First-principles data

Ir2MnTe6 (C2/m)
functional: PET-OMat-S (machine-learned potential)
G_Hill: 44.29 GPa
aggregate Young's modulus Y (VRH): 113.6 GPa
polycrystalline Poisson's ratio ν (Hill average): 0.283
speed of sound (longitudinal, polycrystalline): 3.955 km/s
polycrystalline shear wave velocity: 2.176 km/s
θD from elastic constants: 251.2 K